DFT results

crystal & symmetry & method & E_form [eV atom⁻¹] \\
\hline
Sr3Zn3In & Cmcm & r²SCAN & -0.32 \\